Simulation summary

According to PBEsol, Pt1 Si4 Ti1 Zr2 (Pm, monoclinic) has a volume of 16 Å³/atom.
According to r2SCAN+D3(BJ), Al1 Cl2 In1 O2 (Pmm2, orthorhombic) (remark: without LO-TO splitting) has a highest zone-center phonon of 744 cm-1.
In the lab, CdSe (P63mc) shows a band gap of 1.74 eV (hexagonal). At the HSE06 level, hexagonal CdSe shows a theoretical band gap of 1.6 eV.
At the r²SCAN level, As4 Ca3 Cu2 Sn2 (P-3m1, trigonal) shows a formation energy of -0.8 eV/atom.
According to DD-r2SCANH, Ca4 Se1 Sr2 Te5 (C2/m, monoclinic) has a theoretical band gap of 2.9 eV.
At the SOGGA level, Cs1 F6 Hg1 Na1 (P312, trigonal) shows a formation energy of -1.7 eV/atom.
According to PBEsol, Al1 In1 Pd2 (P4/mmm, tetragonal) has a theoretical band gap of 0.0 eV.
At the LDA+U level, As2 Bi1 Sc3 (P-3m1, trigonal) shows a density of states within about 0.2 eV of the Fermi level of 0.330 states/eV per atom.